first intermediate on the reaction profile for Si-N bond breaking in water with H$_{3}$PO$_{4}$ as the etchant (SiCN represented by the SiF$_{3}$-N(CH$_{3}$)$_{2}$ cluster), 3 further explicit waters, etchant at 1 mol/L, associative path; at this point: adduct | B3LYP-D4/C-PCM | Si-N distance (bond to the leaving group) 1.945 Å | Si-O distance (new bond) 1.655 Å | angle between the new bond and the bond to the leaving group 91 degrees